Relaxed structures from a DFT study of PH3 adsorbed on bare IrO2(110)

They can include metastable forms and reference structures, such as a clean host or a free molecule. Learned potentials proposed many of the starting structures, and made any amorphous part.

A slab (H3Ir36O72P), relaxed in r2SCAN+rVV10 with the first 36 atoms held:
112
Lattice="11.395 0 0 -4.3741 10.5221 0 0 0 26" pbc="T T F"
O 0 0 5
O 8.767 1.754 5
O 6.139 3.507 5
O 3.51 5.261 5
O 0.882 7.015 5
O -1.746 8.768 5
O 2.398 0.747 6.21
Ir 4.383 0.877 6.21
Ir 10.081 0.877 6.21
O 6.369 1.006 6.21
O -0.23 2.501 6.21
Ir 1.755 2.631 6.21
Ir 7.453 2.631 6.21
O 3.741 2.76 6.21
O 8.537 4.255 6.21
Ir -0.873 4.384 6.21
Ir 4.824 4.384 6.21
O 1.113 4.513 6.21
O 5.908 6.008 6.21
Ir 2.196 6.138 6.21
Ir 7.894 6.138 6.21
O -1.516 6.267 6.21
O 3.28 7.762 6.21
Ir -0.432 7.891 6.21
Ir 5.266 7.891 6.21
O 7.251 8.021 6.21
O 0.652 9.516 6.21
Ir -3.06 9.645 6.21
Ir 2.638 9.645 6.21
O 4.623 9.774 6.21
O 0 0 7.419
O 8.767 1.754 7.419
O 6.139 3.507 7.419
O 3.51 5.261 7.419
O 0.882 7.015 7.419
O -1.746 8.768 7.419
O 4.245 0.67 8.124
O 1.618 2.417 8.122
O -0.988 4.209 8.125
O 7.751 5.923 8.12
O 5.148 7.718 8.125
O 2.493 9.437 8.122
O 6.739 1.561 9.277
Ir 3.028 1.688 9.342
O 4.111 3.314 9.277
Ir 0.401 3.441 9.336
O 1.484 5.067 9.278
Ir 9.155 5.203 9.34
O -1.154 6.821 9.281
Ir 6.547 6.944 9.34
O 7.623 8.568 9.281
Ir 3.905 8.705 9.335
O 4.991 10.33 9.278
Ir 1.279 10.458 9.342
Ir 8.723 1.688 9.368
O -0.686 1.816 9.444
Ir 6.095 3.442 9.368
O 8.082 3.571 9.429
Ir 3.466 5.195 9.368
O 5.452 5.326 9.429
Ir 0.836 6.947 9.371
O 2.823 7.079 9.444
Ir -1.791 8.701 9.372
Ir 6.976 10.453 9.371
O 1.942 0.062 9.45
O 0.194 8.831 9.45
O -0.815 4.469 10.544
O 5.322 7.977 10.545
O 4.444 0.968 10.562
O 1.809 2.71 10.556
O 7.879 6.115 10.56
O 2.69 9.725 10.556
O 8.667 1.599 11.321
O 6.038 3.356 11.323
O 3.407 5.109 11.321
O 0.782 6.864 11.324
O -1.848 8.615 11.326
O 6.92 10.371 11.324
Ir -0.972 4.216 12.441
Ir 5.149 7.735 12.441
O 2.296 0.587 12.526
Ir 4.276 0.715 12.466
O -0.33 2.342 12.517
Ir 1.653 2.466 12.46
O 8.45 4.076 12.494
O 5.777 5.86 12.495
O 3.172 7.609 12.517
O 0.544 9.36 12.526
Ir 2.525 9.487 12.459
Ir 9.975 0.716 12.554
O 6.262 0.852 12.607
Ir 7.351 2.471 12.551
O 3.639 2.602 12.607
Ir 4.717 4.229 12.551
O 1.008 4.352 12.601
Ir 2.089 5.978 12.554
Ir 7.783 5.972 12.595
O -1.602 6.099 12.599
Ir -0.538 7.729 12.555
O 7.129 7.876 12.6
Ir -3.17 9.485 12.555
O 4.514 9.616 12.601
O 8.675 1.619 13.72
O 6.071 3.406 13.726
O 3.421 5.124 13.72
O 0.793 6.882 13.721
O -1.853 8.608 13.726
O 6.933 10.388 13.721
P 7.671 5.801 14.833
H 8.193 4.612 15.375
H 6.374 5.837 15.376
H 8.342 6.796 15.568

A slab (H3Ir36O72P), relaxed in r2SCAN+rVV10 with the first 36 atoms held:
112
Lattice="11.395 0 0 -4.3741 10.5221 0 0 0 26" pbc="T T F"
O 0 0 5
O 8.767 1.754 5
O 6.139 3.507 5
O 3.51 5.261 5
O 0.882 7.015 5
O -1.746 8.768 5
O 2.398 0.747 6.21
Ir 4.383 0.877 6.21
Ir 10.081 0.877 6.21
O 6.369 1.006 6.21
O -0.23 2.501 6.21
Ir 1.755 2.631 6.21
Ir 7.453 2.631 6.21
O 3.741 2.76 6.21
O 8.537 4.255 6.21
Ir -0.873 4.384 6.21
Ir 4.824 4.384 6.21
O 1.113 4.513 6.21
O 5.908 6.008 6.21
Ir 2.196 6.138 6.21
Ir 7.894 6.138 6.21
O -1.516 6.267 6.21
O 3.28 7.762 6.21
Ir -0.432 7.891 6.21
Ir 5.266 7.891 6.21
O 7.251 8.021 6.21
O 0.652 9.516 6.21
Ir -3.06 9.645 6.21
Ir 2.638 9.645 6.21
O 4.623 9.774 6.21
O 0 0 7.419
O 8.767 1.754 7.419
O 6.139 3.507 7.419
O 3.51 5.261 7.419
O 0.882 7.015 7.419
O -1.746 8.768 7.419
O 4.25 0.677 8.125
O 1.623 2.425 8.122
O -0.98 4.222 8.126
O 7.755 5.929 8.12
O 5.157 7.73 8.126
O 2.498 9.444 8.122
O 6.742 1.566 9.283
Ir 3.031 1.694 9.342
O 4.115 3.32 9.283
Ir 0.404 3.446 9.336
O 1.488 5.073 9.284
Ir 9.157 5.206 9.341
O -1.152 6.826 9.288
Ir 6.549 6.947 9.341
O 7.627 8.571 9.288
Ir 3.909 8.711 9.335
O 4.995 10.336 9.284
Ir 1.282 10.464 9.342
O 1.946 0.068 9.445
Ir 8.727 1.693 9.369
O -0.682 1.822 9.438
Ir 6.099 3.448 9.369
O 8.086 3.575 9.425
Ir 3.47 5.201 9.369
O 5.454 5.331 9.425
Ir 0.839 6.953 9.371
O 2.826 7.085 9.438
Ir -1.787 8.707 9.372
O 0.198 8.837 9.446
Ir 6.98 10.459 9.371
O -0.816 4.467 10.544
O 5.32 7.976 10.545
O 4.447 0.972 10.562
O 1.809 2.711 10.555
O 7.865 6.095 10.561
O 2.691 9.726 10.555
O 8.678 1.62 11.324
O 6.05 3.375 11.326
O 3.421 5.128 11.324
O 0.795 6.882 11.324
O -1.836 8.633 11.326
O 6.931 10.391 11.324
Ir -0.964 4.23 12.443
Ir 5.158 7.748 12.443
O 2.307 0.601 12.538
Ir 4.285 0.73 12.467
O -0.323 2.356 12.53
Ir 1.661 2.479 12.46
O 8.461 4.095 12.536
O 5.789 5.877 12.537
O 3.181 7.621 12.53
O 0.552 9.376 12.538
Ir 2.534 9.5 12.46
Ir 9.982 0.728 12.555
O 6.272 0.864 12.596
Ir 7.359 2.486 12.556
O 3.647 2.616 12.596
Ir 4.727 4.242 12.556
O 1.017 4.364 12.59
Ir 2.097 5.989 12.555
Ir 7.804 6.003 12.603
O -1.589 6.116 12.569
Ir -0.526 7.743 12.554
O 7.14 7.896 12.569
Ir -3.161 9.501 12.554
O 4.522 9.629 12.59
O 8.678 1.622 13.723
O 6.059 3.388 13.726
O 3.423 5.128 13.723
O 0.797 6.888 13.722
O -1.861 8.597 13.729
O 6.937 10.394 13.722
P 7.828 6.038 14.849
H -2.284 6.004 15.426
H 7.28 7.198 15.427
H 7.153 5.003 15.522

A slab (H3Ir36O72P), relaxed in r2SCAN+rVV10 with the first 36 atoms held:
112
Lattice="11.395 0 0 -4.3741 10.5221 0 0 0 26" pbc="T T F"
O 0 0 5
O 8.767 1.754 5
O 6.139 3.507 5
O 3.51 5.261 5
O 0.882 7.015 5
O -1.746 8.768 5
O 2.398 0.747 6.21
Ir 4.383 0.877 6.21
Ir 10.081 0.877 6.21
O 6.369 1.006 6.21
O -0.23 2.501 6.21
Ir 1.755 2.631 6.21
Ir 7.453 2.631 6.21
O 3.741 2.76 6.21
O 8.537 4.255 6.21
Ir -0.873 4.384 6.21
Ir 4.824 4.384 6.21
O 1.113 4.513 6.21
O 5.908 6.008 6.21
Ir 2.196 6.138 6.21
Ir 7.894 6.138 6.21
O -1.516 6.267 6.21
O 3.28 7.762 6.21
Ir -0.432 7.891 6.21
Ir 5.266 7.891 6.21
O 7.251 8.021 6.21
O 0.652 9.516 6.21
Ir -3.06 9.645 6.21
Ir 2.638 9.645 6.21
O 4.623 9.774 6.21
O 0 0 7.419
O 8.767 1.754 7.419
O 6.139 3.507 7.419
O 3.51 5.261 7.419
O 0.882 7.015 7.419
O -1.746 8.768 7.419
O 4.25 0.677 8.133
O 1.627 2.434 8.125
O -1.019 4.179 8.122
O 7.752 5.926 8.125
O 5.132 7.677 8.122
O 2.505 9.451 8.125
O 6.73 1.558 9.291
O 4.112 3.306 9.29
Ir 0.393 3.445 9.331
O 1.479 5.067 9.27
Ir 9.16 5.197 9.344
O -1.152 6.822 9.277
Ir 6.539 6.946 9.344
O 7.624 8.57 9.277
Ir 3.912 8.7 9.331
O 4.994 10.326 9.27
O 1.942 0.062 9.436
Ir 3.032 1.684 9.353
Ir 8.72 1.684 9.367
O -0.688 1.815 9.44
Ir 6.093 3.439 9.37
O 8.078 3.569 9.447
Ir 3.464 5.191 9.367
O 5.451 5.322 9.447
Ir 0.831 6.949 9.357
O 2.822 7.076 9.44
Ir -1.79 8.701 9.376
O 0.194 8.832 9.436
Ir 6.98 10.45 9.357
Ir 1.273 10.461 9.353
O 1.803 2.72 10.538
O 2.702 9.724 10.538
O 4.363 0.847 10.618
O -0.824 4.465 10.556
O 7.953 6.227 10.572
O 5.322 7.968 10.556
O 8.665 1.616 11.317
O 6.045 3.367 11.323
O 3.423 5.115 11.317
O 0.773 6.824 11.31
O -1.849 8.614 11.346
O 6.886 10.348 11.31
O 2.249 0.639 12.423
Ir 1.634 2.517 12.431
O 0.609 9.337 12.422
Ir 2.579 9.49 12.431
Ir 9.971 0.746 12.55
O -0.338 2.374 12.503
O 8.435 4.12 12.532
Ir -0.985 4.249 12.463
O 5.823 5.863 12.532
Ir 2.118 5.987 12.55
Ir 7.799 5.996 12.488
O 3.204 7.614 12.503
Ir -0.473 7.714 12.527
Ir 5.183 7.737 12.463
Ir -3.209 9.539 12.527
Ir 4.286 0.73 12.634
O 6.307 0.847 12.581
Ir 7.36 2.495 12.551
O 3.618 2.641 12.582
Ir 4.735 4.246 12.551
O 1.003 4.384 12.618
O 4.545 9.624 12.619
O -1.609 6.123 12.669
O 7.154 7.879 12.668
O 8.691 1.65 13.718
O 6.037 3.355 13.728
O 3.444 5.151 13.718
O 0.844 6.921 13.719
O 6.949 10.45 13.719
O -1.681 8.863 13.899
H 4.671 1.306 14.066
P -0.848 10.114 14.414
H 2.645 0.3 15.247
H 0.143 9.574 15.251

A slab (H3Ir36O72P), relaxed in rev-vdW-DF2 with the first 36 atoms held:
112
Lattice="11.4679 0 0 -4.4021 10.5894 0 0 0 26.1664" pbc="T T F"
O 0 0 5.032
O 8.823 1.765 5.032
O 6.178 3.529 5.032
O 3.533 5.295 5.032
O 0.888 7.06 5.032
O -1.757 8.824 5.032
O 2.413 0.752 6.25
Ir 4.411 0.883 6.25
Ir 10.146 0.883 6.25
O 6.41 1.012 6.25
O -0.232 2.517 6.25
Ir 1.766 2.648 6.25
Ir 7.501 2.648 6.25
O 3.765 2.778 6.25
O 8.592 4.282 6.25
Ir -0.879 4.412 6.25
Ir 4.855 4.412 6.25
O 1.12 4.542 6.25
O 5.946 6.046 6.25
Ir 2.21 6.177 6.25
Ir 7.944 6.177 6.25
O -1.526 6.307 6.25
O 3.301 7.812 6.25
Ir -0.435 7.941 6.25
Ir 5.3 7.941 6.25
O 7.297 8.072 6.25
O 0.656 9.577 6.25
Ir -3.08 9.707 6.25
Ir 2.655 9.707 6.25
O 4.653 9.837 6.25
O 0 0 7.467
O 8.823 1.765 7.467
O 6.178 3.529 7.467
O 3.533 5.295 7.467
O 0.888 7.06 7.467
O -1.757 8.824 7.467
O 4.25 0.64 8.19
O 1.607 2.401 8.189
O -1.033 4.183 8.192
O 7.778 5.928 8.188
O 5.147 7.711 8.193
O 2.488 9.465 8.189
O 6.77 1.553 9.325
O 4.125 3.317 9.325
O 1.481 5.082 9.325
O -1.172 6.846 9.329
O 7.659 8.605 9.329
O 5.012 10.378 9.325
Ir 3.034 1.68 9.409
Ir 8.767 1.68 9.43
Ir 0.39 3.444 9.403
Ir 6.122 3.446 9.431
Ir 3.476 5.21 9.43
Ir 9.204 5.217 9.408
Ir 0.829 6.974 9.434
Ir 6.574 6.972 9.408
Ir -1.815 8.738 9.434
Ir 3.918 8.742 9.403
Ir 1.275 10.507 9.409
Ir 7.009 10.502 9.434
O 1.941 0.044 9.533
O -0.703 1.808 9.527
O 8.12 3.574 9.511
O 5.473 5.34 9.512
O 2.827 7.105 9.527
O 0.183 8.869 9.532
O 4.462 0.959 10.634
O 1.813 2.714 10.629
O -0.826 4.484 10.616
O 7.922 6.143 10.637
O 5.346 8.018 10.616
O 2.698 9.776 10.629
O 8.703 1.578 11.398
O 6.055 3.346 11.399
O 3.406 5.112 11.398
O 0.768 6.88 11.402
O -1.878 8.643 11.403
O 6.946 10.41 11.402
Ir -1 4.207 12.537
Ir 5.156 7.752 12.537
O 2.291 0.562 12.641
Ir 4.279 0.685 12.564
Ir 10.016 0.686 12.642
O -0.35 2.327 12.632
Ir 1.641 2.447 12.558
Ir 7.374 2.452 12.636
O 8.486 4.07 12.594
Ir 4.723 4.221 12.636
O 5.791 5.869 12.596
Ir 2.079 5.982 12.642
O 3.171 7.63 12.632
Ir -0.564 7.745 12.642
O 0.527 9.392 12.641
Ir -3.213 9.512 12.642
Ir 2.517 9.514 12.558
O 6.276 0.82 12.71
O 3.637 2.58 12.71
O 0.989 4.34 12.706
Ir 7.81 5.976 12.677
O -1.637 6.099 12.695
O 7.148 7.889 12.696
O 4.515 9.639 12.706
O 8.706 1.594 13.813
O 6.089 3.396 13.818
O 3.419 5.121 13.814
O 0.772 6.887 13.815
O -1.891 8.623 13.819
O 6.951 10.416 13.815
P 7.708 5.817 14.936
H 8.235 4.624 15.488
H 6.408 5.868 15.494
H 8.396 6.825 15.656

A slab (H3Ir36O72P), relaxed in vdW-DF2 with the first 36 atoms held:
112
Lattice="11.7722 0 0 -4.5189 10.8703 0 0 0 26.8606" pbc="T T F"
O 0 0 5.165
O 9.057 1.812 5.165
O 6.342 3.623 5.165
O 3.626 5.435 5.165
O 0.911 7.247 5.165
O -1.804 9.058 5.165
O 2.477 0.772 6.416
Ir 4.528 0.906 6.416
Ir 10.415 0.906 6.416
O 6.58 1.039 6.416
O -0.238 2.584 6.416
Ir 1.813 2.718 6.416
Ir 7.7 2.718 6.416
O 3.865 2.851 6.416
O 8.82 4.396 6.416
Ir -0.902 4.529 6.416
Ir 4.984 4.529 6.416
O 1.15 4.662 6.416
O 6.104 6.207 6.416
Ir 2.269 6.341 6.416
Ir 8.155 6.341 6.416
O -1.566 6.474 6.416
O 3.389 8.019 6.416
Ir -0.446 8.152 6.416
Ir 5.44 8.152 6.416
O 7.491 8.287 6.416
O 0.674 9.831 6.416
Ir -3.161 9.964 6.416
Ir 2.725 9.964 6.416
O 4.776 10.098 6.416
O 0 0 7.665
O 9.057 1.812 7.665
O 6.342 3.623 7.665
O 3.626 5.435 7.665
O 0.911 7.247 7.665
O -1.804 9.058 7.665
O 4.392 0.702 8.415
O 1.678 2.509 8.413
O -1.03 4.342 8.417
O 8.014 6.129 8.413
O 5.316 7.962 8.417
O 2.584 9.76 8.413
O 6.965 1.617 9.601
O 4.25 3.429 9.6
O 1.536 5.24 9.601
O -1.188 7.052 9.605
O 7.88 8.857 9.605
O 5.161 10.676 9.601
Ir 3.132 1.751 9.668
Ir 9.016 1.75 9.687
Ir 0.417 3.561 9.662
Ir 6.301 3.562 9.688
Ir 3.586 5.374 9.687
Ir 9.463 5.383 9.669
Ir 0.869 7.184 9.69
Ir 6.768 7.181 9.669
Ir -1.845 8.997 9.691
Ir 4.039 8.999 9.662
Ir 1.326 10.811 9.668
Ir 7.212 10.807 9.69
O 2.011 0.073 9.77
O -0.703 1.884 9.764
O 8.353 3.696 9.751
O 5.637 5.508 9.751
O 2.921 7.32 9.764
O 0.207 9.132 9.77
O 4.585 0.991 10.929
O 1.864 2.792 10.924
O -0.847 4.607 10.912
O 8.142 6.321 10.931
O 5.49 8.233 10.912
O 2.774 10.04 10.924
O 8.971 1.675 11.71
O 6.252 3.489 11.712
O 3.534 5.303 11.71
O 0.826 7.118 11.714
O -1.89 8.929 11.715
O 7.167 10.742 11.714
Ir 4.435 0.765 12.918
Ir 1.725 2.573 12.911
Ir -0.984 4.38 12.889
Ir 5.334 8.019 12.89
Ir 2.626 9.827 12.911
O 2.393 0.637 13.007
Ir 10.322 0.765 12.996
O -0.319 2.45 12.998
Ir 7.611 2.577 12.991
O 8.753 4.237 12.966
Ir 4.889 4.393 12.991
O 5.984 6.085 12.967
Ir 2.175 6.202 12.996
Ir 8.06 6.197 13.035
O -1.637 6.322 13.05
O 3.297 7.892 12.998
Ir -0.537 8.011 12.996
O 0.582 9.701 13.007
Ir -3.256 9.826 12.996
O 6.484 0.902 13.066
O 3.774 2.709 13.066
O 1.057 4.516 13.061
O 7.378 8.162 13.051
O 4.677 9.956 13.061
O 8.976 1.693 14.191
O 6.287 3.541 14.197
O 3.548 5.314 14.191
O 0.831 7.127 14.193
O -1.902 8.91 14.198
O 7.174 10.75 14.192
P 7.983 6.081 15.352
H 8.488 4.895 15.916
H 6.699 6.17 15.917
H 8.697 7.081 16.038

A slab (H3Ir36O72P), relaxed in RPBE with the first 36 atoms held:
112
Lattice="11.5876 0 0 -4.448 10.6999 0 0 0 26.4394" pbc="T T F"
O 0 0 5.085
O 8.915 1.784 5.085
O 6.243 3.566 5.085
O 3.569 5.35 5.085
O 0.897 7.134 5.085
O -1.776 8.916 5.085
O 2.438 0.76 6.315
Ir 4.457 0.892 6.315
Ir 10.251 0.892 6.315
O 6.477 1.023 6.315
O -0.234 2.543 6.315
Ir 1.785 2.675 6.315
Ir 7.579 2.675 6.315
O 3.804 2.807 6.315
O 8.681 4.327 6.315
Ir -0.888 4.458 6.315
Ir 4.905 4.458 6.315
O 1.132 4.589 6.315
O 6.008 6.109 6.315
Ir 2.233 6.242 6.315
Ir 8.027 6.242 6.315
O -1.542 6.373 6.315
O 3.335 7.893 6.315
Ir -0.439 8.024 6.315
Ir 5.355 8.024 6.315
O 7.373 8.157 6.315
O 0.663 9.677 6.315
Ir -3.112 9.808 6.315
Ir 2.683 9.808 6.315
O 4.701 9.939 6.315
O 0 0 7.544
O 8.915 1.784 7.544
O 6.243 3.566 7.544
O 3.569 5.35 7.544
O 0.897 7.134 7.544
O -1.776 8.916 7.544
O 4.342 0.718 8.278
O 1.669 2.496 8.275
O -0.993 4.307 8.28
O 7.903 6.056 8.28
O 5.256 7.869 8.28
O 2.562 9.632 8.275
O 6.87 1.613 9.469
Ir 3.096 1.743 9.512
Ir 8.888 1.743 9.538
O 4.198 3.396 9.469
Ir 0.423 3.525 9.506
Ir 6.215 3.526 9.539
O 1.526 5.179 9.469
Ir 3.543 5.309 9.538
Ir 9.326 5.319 9.519
O -1.156 6.963 9.475
Ir 0.868 7.091 9.541
Ir 6.677 7.087 9.519
O 7.77 8.738 9.475
Ir -1.803 8.875 9.542
Ir 3.99 8.877 9.506
O 5.094 10.53 9.469
Ir 1.318 10.661 9.511
Ir 7.112 10.657 9.541
O 1.992 0.089 9.6
O -0.681 1.872 9.594
O 8.234 3.656 9.586
O 5.561 5.44 9.586
O 2.887 7.223 9.594
O 0.215 9.006 9.6
O 1.841 2.758 10.747
O -0.828 4.542 10.74
O 5.409 8.113 10.74
O 2.737 9.892 10.747
O 4.522 0.988 10.754
O 8.022 6.234 10.769
O 8.857 1.69 11.536
O 6.181 3.475 11.539
O 3.507 5.261 11.536
O 0.84 7.045 11.539
O -1.834 8.829 11.541
O 7.081 10.613 11.539
Ir 4.393 0.794 12.706
Ir 1.724 2.576 12.699
Ir -0.944 4.356 12.683
Ir 5.282 7.934 12.683
Ir 2.614 9.713 12.699
O 2.384 0.673 12.809
Ir 10.188 0.795 12.797
O -0.287 2.457 12.804
Ir 7.518 2.577 12.794
O 8.644 4.213 12.791
Ir 4.839 4.364 12.794
O 5.918 6.033 12.792
Ir 2.169 6.146 12.797
O 3.276 7.811 12.804
Ir -0.499 7.929 12.797
O 0.604 9.593 12.809
Ir -3.177 9.716 12.797
O 6.408 0.923 12.863
O 3.739 2.704 12.864
O 1.064 4.485 12.861
Ir 7.96 6.141 12.862
O -1.582 6.262 12.861
O 7.287 8.076 12.861
O 4.631 9.837 12.861
O 8.858 1.698 13.976
O 6.206 3.512 13.98
O 3.513 5.265 13.976
O 0.849 7.061 13.976
O -1.837 8.825 13.979
O 7.092 10.628 13.976
P 7.899 6.047 15.137
H 8.434 4.877 15.727
H 6.614 6.107 15.729
H 8.591 7.071 15.831

A slab (H3Ir36O72P), relaxed in rev-vdW-DF2 with the first 36 atoms held:
112
Lattice="11.4679 0 0 -4.4021 10.5894 0 0 0 26.1664" pbc="T T F"
O 0 0 5.032
O 8.823 1.765 5.032
O 6.178 3.529 5.032
O 3.533 5.295 5.032
O 0.888 7.06 5.032
O -1.757 8.824 5.032
O 2.413 0.752 6.25
Ir 4.411 0.883 6.25
Ir 10.146 0.883 6.25
O 6.41 1.012 6.25
O -0.232 2.517 6.25
Ir 1.766 2.648 6.25
Ir 7.501 2.648 6.25
O 3.765 2.778 6.25
O 8.592 4.282 6.25
Ir -0.879 4.412 6.25
Ir 4.855 4.412 6.25
O 1.12 4.542 6.25
O 5.946 6.046 6.25
Ir 2.21 6.177 6.25
Ir 7.944 6.177 6.25
O -1.526 6.307 6.25
O 3.301 7.812 6.25
Ir -0.435 7.941 6.25
Ir 5.3 7.941 6.25
O 7.297 8.072 6.25
O 0.656 9.577 6.25
Ir -3.08 9.707 6.25
Ir 2.655 9.707 6.25
O 4.653 9.837 6.25
O 0 0 7.467
O 8.823 1.765 7.467
O 6.178 3.529 7.467
O 3.533 5.295 7.467
O 0.888 7.06 7.467
O -1.757 8.824 7.467
O 4.256 0.65 8.202
O 1.612 2.407 8.192
O -1.044 4.177 8.189
O 7.783 5.936 8.192
O 5.145 7.699 8.189
O 2.492 9.472 8.192
O 6.766 1.557 9.342
O 4.131 3.316 9.342
O 1.481 5.088 9.32
O -1.167 6.854 9.326
O 7.665 8.613 9.326
O 5.017 10.38 9.32
Ir 3.042 1.685 9.421
Ir 8.768 1.684 9.431
Ir 6.125 3.45 9.433
Ir 0.387 3.454 9.399
Ir 3.479 5.213 9.431
Ir 9.21 5.219 9.411
Ir 0.829 6.982 9.42
Ir 6.573 6.978 9.411
Ir -1.809 8.746 9.438
Ir 3.929 8.743 9.399
Ir 1.276 10.515 9.421
Ir 7.017 10.505 9.42
O 1.945 0.05 9.516
O -0.701 1.813 9.523
O 8.122 3.58 9.528
O 5.478 5.344 9.527
O 2.831 7.109 9.523
O 0.187 8.875 9.516
O 1.813 2.74 10.61
O -0.834 4.489 10.629
O 7.999 6.259 10.642
O 5.353 8.012 10.629
O 2.722 9.785 10.61
O 4.382 0.84 10.694
O 8.712 1.613 11.397
O 6.073 3.373 11.402
O 3.435 5.134 11.397
O 0.767 6.849 11.388
O -1.872 8.652 11.423
O 6.918 10.397 11.389
O 2.241 0.626 12.531
Ir 1.624 2.512 12.526
O 0.605 9.369 12.53
Ir 2.584 9.523 12.526
Ir 10.019 0.727 12.639
O -0.355 2.373 12.624
Ir 7.392 2.488 12.64
Ir -1.008 4.255 12.564
Ir 4.75 4.25 12.64
Ir 2.115 6.001 12.639
Ir 7.835 6.014 12.588
O 3.216 7.643 12.624
Ir -0.491 7.741 12.614
Ir 5.204 7.763 12.564
Ir -3.244 9.577 12.613
Ir 4.299 0.714 12.719
O 6.335 0.825 12.669
O 3.62 2.636 12.67
O 8.475 4.129 12.655
O 0.99 4.386 12.72
O 5.849 5.881 12.655
O 4.557 9.658 12.721
O -1.635 6.141 12.764
O 7.186 7.907 12.763
O 8.726 1.631 13.815
O 6.048 3.336 13.825
O 3.446 5.154 13.815
O 0.831 6.936 13.815
O 6.973 10.489 13.814
O -1.711 8.89 13.986
H 4.706 1.322 14.149
P -0.87 10.154 14.514
H 2.636 0.267 15.353
H 0.121 9.598 15.357

A slab (H3Ir36O72P), relaxed in vdW-DF2 with the first 36 atoms held:
112
Lattice="11.7722 0 0 -4.5189 10.8703 0 0 0 26.8606" pbc="T T F"
O 0 0 5.165
O 9.057 1.812 5.165
O 6.342 3.623 5.165
O 3.626 5.435 5.165
O 0.911 7.247 5.165
O -1.804 9.058 5.165
O 2.477 0.772 6.416
Ir 4.528 0.906 6.416
Ir 10.415 0.906 6.416
O 6.58 1.039 6.416
O -0.238 2.584 6.416
Ir 1.813 2.718 6.416
Ir 7.7 2.718 6.416
O 3.865 2.851 6.416
O 8.82 4.396 6.416
Ir -0.902 4.529 6.416
Ir 4.984 4.529 6.416
O 1.15 4.662 6.416
O 6.104 6.207 6.416
Ir 2.269 6.341 6.416
Ir 8.155 6.341 6.416
O -1.566 6.474 6.416
O 3.389 8.019 6.416
Ir -0.446 8.152 6.416
Ir 5.44 8.152 6.416
O 7.491 8.287 6.416
O 0.674 9.831 6.416
Ir -3.161 9.964 6.416
Ir 2.725 9.964 6.416
O 4.776 10.098 6.416
O 0 0 7.665
O 9.057 1.812 7.665
O 6.342 3.623 7.665
O 3.626 5.435 7.665
O 0.911 7.247 7.665
O -1.804 9.058 7.665
O 4.4 0.714 8.431
O 1.685 2.515 8.416
O -1.039 4.334 8.412
O 8.022 6.142 8.416
O 5.312 7.951 8.412
O 2.588 9.769 8.416
O 6.96 1.622 9.618
O 4.257 3.426 9.618
O 1.536 5.246 9.595
O -1.183 7.059 9.604
O 7.884 8.864 9.605
O 5.166 10.679 9.595
Ir 3.143 1.754 9.685
Ir 9.018 1.754 9.687
Ir 0.415 3.57 9.657
Ir 6.304 3.567 9.69
Ir 3.588 5.377 9.687
Ir 9.472 5.382 9.67
Ir 0.866 7.193 9.674
Ir 6.764 7.189 9.67
Ir -1.841 9.003 9.699
Ir 4.049 9.001 9.657
Ir 1.324 10.823 9.685
Ir 7.221 10.808 9.674
O 2.016 0.077 9.759
O -0.701 1.888 9.759
O 8.355 3.702 9.763
O 5.641 5.513 9.763
O 2.924 7.324 9.759
O 0.209 9.138 9.759
O 1.86 2.812 10.905
O -0.856 4.609 10.924
O 8.214 6.429 10.938
O 5.496 8.226 10.924
O 2.794 10.044 10.905
O 4.507 0.874 10.998
O 8.976 1.705 11.708
O 6.269 3.514 11.714
O 3.56 5.319 11.708
O 0.821 7.08 11.699
O -1.889 8.931 11.744
O 7.133 10.723 11.699
O 2.327 0.698 12.906
Ir 1.702 2.632 12.876
Ir -0.998 4.421 12.916
Ir 8.079 6.227 12.941
Ir 5.377 8.023 12.916
O 0.662 9.664 12.905
Ir 2.689 9.829 12.876
Ir 10.316 0.801 12.993
O 6.539 0.899 13.023
O -0.329 2.489 12.988
Ir 7.622 2.607 12.992
O 3.75 2.759 13.023
O 8.736 4.291 13.018
Ir 4.912 4.415 12.992
O 6.039 6.09 13.018
Ir 2.21 6.21 12.993
O 3.336 7.898 12.988
Ir -0.461 7.991 12.966
Ir -3.305 9.889 12.965
Ir 4.446 0.781 13.092
O 1.055 4.553 13.073
O -1.641 6.355 13.12
O 7.41 8.171 13.12
O 4.711 9.969 13.073
O 8.989 1.724 14.191
O 6.247 3.482 14.2
O 3.572 5.339 14.191
O 0.886 7.159 14.191
O 7.182 10.813 14.191
O -1.705 9.204 14.405
H 4.864 1.406 14.516
P -0.865 10.465 14.941
H 2.782 0.312 15.778
H 0.13 9.937 15.782
